Q: What does r2SCAN+D3(BJ) give for SiSSe (space group Cmmm, orthorhombic) (under 4 GPa pressure) (remark: without LO-TO splitting)?
A: The highest phonon wavenumber at q = 0 (without LO–TO splitting) is 612 cm^-1.

Task: estimate the r2SCAN+SOC result for Au2Pd2In (space group C2/m, monoclinic).
Answer: ΔHf -0.33 eV atom⁻¹

Q: What does PET-OMat-S+D3(BJ) (machine-learned potential) give for RbLiSe (space group P4/nmm, tetragonal)?
A: The atomic volume is 25.5 Å3/atom.

Q: What does r2SCAN+D3(BJ)-ATM give for ZnHg4SSeTe3 (space group Cm, monoclinic)?
A: The ΔHf is -0.28 eV atom⁻¹.

Q: What does PET-OMat-S (machine-learned potential) give for BaZrS3 (space group Cmmm, orthorhombic) (remark: without LO-TO splitting)?
A: The highest phonon wavenumber at q = 0 (without LO–TO splitting) is 366 cm^-1.

Task: estimate the CHGNet 0.3.0 (machine-learned potential) result for BaPbLu4O8 (space group Amm2, orthorhombic) ((001)-plane biaxial strain: +3%).
Answer: strain energy per atom 13.41 meV atom⁻¹ and mean in-plane stress σ∥ (positive = tensile) 4.597 GPa

Task: estimate the HSE06+D3(BJ) result for Ga4TeSeS2 (space group R3m).
Answer: elastic tensor component C13 13.89 GPa, elastic tensor component C33 45.59 GPa, elastic tensor component C44 12.57 GPa and VRH Poisson's ratio 0.244

Q: What does HSE06 hybrid DFT give for MoPt2-type CrNi2?
A: The minimum optical phonon frequency ω_min at the Γ point (imaginary modes negative) is 183.6 cm^-1.

Experimentally, CdTe (cubic, F-43m) has a band gap of 1.44 eV (direct).
Task: estimate the PBEsol+D3(BJ) result for CdTe (space group P3m1, trigonal).
Answer: calculated Eg^dir 0.655 eV

Task: estimate the r2SCAN meta-GGA result for In2BNP2 (space group Cm, monoclinic) (remark: without LO-TO splitting).
Answer: highest phonon wavenumber at q = 0 (without LO–TO splitting) 923 cm^-1

Task: estimate the HISS result for O (space group P4_2/mnm, tetragonal) (under 4.5 GPa pressure).
Answer: calculated energy gap 4.09 eV

Task: estimate the PET-OMat-S (machine-learned potential) result for Co2AuCu (space group P4/mmm).
Answer: atomic volume 13.0 Å3/atom

Q: What does PET-OMat-S (machine-learned potential) give for Y2RuPdZn (space group Imm2) (remark: without LO-TO splitting)?
A: The highest phonon wavenumber at q = 0 (without LO–TO splitting) is 220 cm^-1.

Task: estimate the PET-OMat-S (machine-learned potential) result for InGaAsBi (space group P-4m2).
Answer: ΔHf -0.07 eV atom⁻¹

Task: estimate the MACE-MPA-0+D3(BJ) (machine-learned potential) result for BaB2HfO6 (space group R-3) (-1% uniaxial strain along [11-20]).
Answer: minimum optical phonon frequency ω_min at the Γ point (imaginary modes negative) 72.60 cm^-1

Q: What does HSE06 hybrid DFT give for chalcopyrite CdSiAs2 (shear strain of +4.5% between the [110] and [001] directions)?
A: The ⟨dNN⟩ is 2.427 Å, the smallest first-neighbour distance of cadmium is 2.643 Å and the d_max from Cd to its first coordination shell is 2.660 Å.

Q: What does DFT-LDA give for CdHg2SeTe2 (space group I-4m2, tetragonal) (remark: without LO-TO splitting)?
A: The highest phonon wavenumber at q = 0 (without LO–TO splitting) is 165 cm^-1.

Task: estimate the HSE06+D3(BJ) result for N2SeS2O2 (space group C2/c, monoclinic) (under 0.5 GPa pressure).
Answer: calculated energy gap 2.41 eV

Experiment gives Mg2In (P-62m) a band gap of 0 eV (a metal, no gap).
Q: What does HSE06 hybrid DFT give for Mg2In (space group Pmmn)?
A: The calculated energy gap is 0.00 eV.

Task: estimate the DFT (PBEsol) result for ordered Hf0.5Zr0.5O2 (space group I-4m2, tetragonal) (under 2.5 GPa pressure).
Answer: minimum optical phonon frequency ω_min at the Γ point (imaginary modes negative) 124.2 cm^-1, average κL at room temperature 12.81 W/(m K), basal-plane (⊥ c) lattice thermal conductivity at room temperature 16.12 W/(m K), lattice thermal conductivity in the c direction at room temperature 6.188 W/(m K) and Tr(κL)/3 at room temperature with zero isotopic mass variance 12.89 W/(m K)

Q: What does r2SCAN+rVV10 give for TiZr3S5Se3 (space group P3m1, trigonal)?
A: The elastic tensor component C33 is 35.41 GPa, the elastic tensor component C44 is 6.89 GPa and the VRH Poisson's ratio is 0.252.

Task: estimate the HSE06 hybrid DFT result for PdO2F (space group C222_1, orthorhombic).
Answer: atomic volume 11.9 Å3/atom

Q: What does r2SCAN meta-GGA give for La2Sn2S3OCl2 (space group Pm, monoclinic)?
A: The aggregate shear-wave velocity VS is 1.437 km s⁻¹ and the θD from the mean sound velocity is 153.8 K.

Q: What does DFT (PBEsol) give for RbKTe (space group P4/nmm) (remark: doubtful)?
A: The hole effective mass mh* harmonically averaged over directions is 1.265 m_0.